1. BSe in R3m, No. 160: HSE06+D3 theoretical energy band gap 2.43 eV
2. GeSi7C8 in F-43m: DFT (r2SCAN) shear elastic modulus 197 GPa, tensile modulus 456 GPa
3. TlCa2W2ReO12 in C2/c, No. 15: DFT (r2SCAN) volume 14.4 Å³ per atom
4. Cu2Cd5InS8 in Pm: DFT (r2SCAN) volume 23.2 Å³ per atom